Simulation summary

At the PBEsol level, Al substituting for P in Cu3PS4 (space group Pmn21) (1 in 4) shows an energy of substitution of -1.39 eV. According to r2SCAN+D3(BJ), a neutral vacant Ba site (VBa) (site 1 of 2) in Ba3CaO9Sn2 (space group P-3m1) (30-atom supercell, elemental reference states) has a defect formation energy of 10.77 eV.